## CoPt2NiSi4 [Pm]
DFT (PBEsol) results
formation energy: -0.70 eV per atom

## Fe2OS [R3m]
DFT (PBEsol) results
remark: doubtful: it includes the strain energy of another functional's geometry
formation energy: -0.50 eV per atom

## Pb2C [Imma]
DFT (LDA) results
formation energy: 0.77 eV per atom

## Ga3AlO6 [Cm]
revPBE results
remark: doubtful: it includes the strain energy of another functional's geometry
formation energy: -1.90 eV per atom